First-principles data

Formula, System, Method, Remark, ⟨τ_ph-def⁻¹⟩ at 2 THz [ns⁻¹], ⟨τ_ph-def⁻¹⟩ at 3 THz [ns⁻¹], ⟨τ_ph-def⁻¹⟩ at 4 THz [ns⁻¹], ⟨τ_ph-def⁻¹⟩ at 6 THz [ns⁻¹], ⟨τ_ph-def⁻¹⟩ at 8 THz [ns⁻¹], ⟨τ_ph-def⁻¹⟩ at 12 THz [ns⁻¹]
3C-silicon carbide, "silicon-site zinc, neutral charge state, spin moment 2 μ_B, defect density 1×10²⁰ cm⁻³", HSE06 (partly with r²SCAN force constants) + T-matrix and Boltzmann transport, "the same calculation in r2SCAN missed its lab check; leaves out scattering by the defect's spin or reorientation; rough, as its spin state depends on the k-points", 1.3, 16, 480, 160, 120, 85